Computed values

scandium gallium nitride (Sc4GaN5) (space group R-3m), on the lattice of Sc4InN5 by DFT (LDA) (remark: doubtful: the gap is so narrow that the bands may be inverted) => electron effective mass 0.30 electron masses
PbSb2O6 (space group R3) by SevenNet-l3i5 (machine-learned potential) => lowest optical phonon at the zone centre (negative if imaginary) 28.72 cm⁻¹